{"compound": "cuprite cuprous oxide", "system": "interstitial Cl", "method": "DD-RSH-CAM", "remark": "this charge state isn't settled", "Cl–Cu nearest-neighbour bond length for charge 0 [Å]": 2.25, "Cl–Cu nearest-neighbour bond length for charge -1 [Å]": 2.37}